Calculated properties

SiPh(OMe)3 adsorbed on Mo(110), with half a layer of O in threefold hollows (2×1), coverage 0.55 per nm², intact by r2SCAN+rVV10 -> shortest bond from adsorbate O to surface Mo 2.41 Å, largest change in Si-O bond length on adsorption 0.048 Å, largest change in C-O bond length on adsorption 0.040 Å, largest change in Si-C bond length on adsorption -0.011 Å